Calculated properties

Within rev-vdW-DF2, RuCp2 on bare Pt(111) (intact molecule, surface coverage 0.94 nm^-2) (remark: partly dissociated, with a bond stretched by over 18%) is found to have a shortest bond from adsorbate Ru to surface Pt of 2.51 Å.